Within DFT (r2SCAN), Al7Ti3 (110) (space group No. 12) (slab thickness = 7.5 Å) is found to have a calculated VBM–CBM gap of 0.0 eV.